First-principles data

Within r2SCAN meta-GGA, TmCuTeS in P2_1/c, monoclinic is found to have a calculated density of 7.69 g/cm^3 and an energy above the convex hull of competing phases of 70 meV per atom.

Within r2SCAN meta-GGA, Li2FeTe2 (lithium iron telluride) in Ibam, orthorhombic is found to have a calculated density of 4.69 g/cm^3, an energy above the convex hull of competing phases of 57 meV per atom and a crystal binding energy relative to isolated atoms of 3.19 eV/atom.